First-principles data

## RuCl₂(CO)₃_ads + AlH₃_ads → RuCl(CO)₃_ads + AlH₃Cl_ads over Ru(0001)
harmonic transition-state theory on optB88-vdW//rev-vdW-DF2 results
remark: the same calculation in rev-vdW-DF2 missed its lab check on barriers; a ligand is bound by another atom than usual; the saddle has no imaginary mode on a rigid slab; the saddle is mainly another motion than the bond's breaking
log10 of the reverse rate constant in s⁻¹ at 300 °C, per site at unit coverages: -0.1